[PBEsol0] sodium plumbite (Na2PbO2) (P2_12_12_1), neutral O monovacancy (VO) (next to 5 Na and 1 Pb), 40 atoms/cell: calculated occupied-unoccupied gap = 2.048 eV
[vdW-DF-C09] CuAu-type NiPt, (110) slab, 11.4-Å-thick slab: electronic density of states near the Fermi level (within about 0.2 eV) = 1.567 states/eV per atom, spin polarisation near the Fermi level = -51.32 %, maximum local spin moment = 0.747 Bohr magnetons
[GGA-PBEsol] IrCu (P4/mmm), (110) slab, 3.8-Å-thick slab: surface energy per unit area = 2.56 J/m^2
[GGA-PBEsol] ZnWO4 (P2/c), (001) surface, 4.9 Å film: surface energy per unit area = 0.76 J/m^2
[GGA-PBEsol] cadmium chloride (CdCl2), Sb incorporated on the Cd sublattice (SbCd) in a sheet, 25% Sb substitution: ionization potential (IP) = 5.02 eV
[PET-OMat-S (machine-learned potential)] Sc5InN6 (C2/m): average volume per atom = 11.8 A^3/atom
[GGA-PBE] In2GaSbAs2 (P3m1), Cd substituting for Ga, 1 in 4: length of lattice vector a = 4.380 Å, c-axis length = 10.83 Å, average distance from the dopant site to its 4 nearest neighbors = 2.749 Å, relative change in volume per atom = 1.164 %
[GGA-PBEsol] InAlSb2 (P-4m2), Cd incorporated on the In sublattice (CdIn), biaxial ε∥ = -2.25% on (001), 25% Cd: length of lattice vector a = 4.372 Å, c-axis length = 6.511 Å, average distance from the dopant site to its 4 nearest neighbors = 2.751 Å, relative change in volume per atom = 0.272 %
[GGA-PBEsol] fluorite-type strontium chloride (Fm-3m): E_f = -2.58 eV/atom [experiment: formation enthalpy -829 kJ/mol, or -2.86 eV/atom (298 K)]
[PW91] YIn2N3 (Immm): calculated band gap = 0.53 eV
[GGA-PBEsol] FeB-type HfSi (Pnma), (100) surface, 6.8 Å film: average distance from each atom to its closest neighbor = 2.526 Å, slab thickness between the outermost nuclei = 5.201 Å, minimum atomic pair distance r_min = 2.419 Å
[GGA-PBEsol] Be3CdS3Se (R3m), (11-20) slab, 5.4-Å-thick slab: ionization potential (IP) = 5.86 eV
[GGA-PBE] Cr2CoAl (F-43m), (110) surface, 8.1 Å film (remark: doubtful): workfunction = 4.70 eV
[AM05] Ge3Sn (P3m1), neutral interstitial Sn (Sn(i)), Ge-rich case, periodic cell with 32 atoms (remark: doubtful: it includes the strain energy of another functional's geometry): formation enthalpy = 0.40 eV
[GGA-PBE] SrCaTi2O6 (Fm-3m): average volume per atom = 12.1 A^3/atom
[HSE06@PBE] rhombohedral lithium niobate (R3c), (11-20) slab, 10.3-Å-thick slab: calculated minimum direct band gap = 5.125 eV [experiment: bulk LiNbO3 (R3c): smallest direct gap 3.8 eV (single crystal, optical absorption)]
[PBE+D3(BJ)] HfSSe (P2_1/m), two-dimensional crystal, 1-layer: ionization potential (IP) = 5.77 eV
[PET-OMAD-S (machine-learned potential)] Sc4AlN5 (C2/m), (100) slab, 13.5-Å-thick slab: surface energy per unit area = 3.42 J/m^2
[GGA-PBE] Zr2TiSi3O12 (P2): mean interatomic distance between titanium and its 4 nearest neighbouring atoms = 1.819 Å, mean interatomic distance between zirconium and its 4 nearest neighbouring atoms = 1.980 Å
[GGA-PBE] Ti2N2O (Cmc21): CBM effective mass = 0.94 m_e
[PBE+D3(BJ)] gallium telluride (GaTe) (R3m), two-dimensional crystal, 1-layer: electron affinity = 3.79 eV
[mBJ] zinc-blende BeSe (F-43m), neutral Li interstitial, 32-atom cell (remark: doubtful: the moment doesn't fit the electron count, so bands are partly filled on this k-mesh): calculated largest gap near EF = 3.414 eV, calculated occupied-unoccupied gap = 0.000 eV [experiment: undoped BeSe (F-43m): band gap 4.2 eV]
[LDA] In2AlN3 (Cmc2_1), (100) slab, 5.1-Å-thick slab: ionization potential (IP) = 4.95 eV
[r²SCAN] Ru2Pt (Immm), (010) slab, 5.7-Å-thick slab: surface energy per unit area = 3.03 J/m^2